Task: estimate the DFT-PBEsol result for a BiAsSe(110) slab (Pnma) (7.0 Å thick).
Answer: E_surf 0.43 J m-2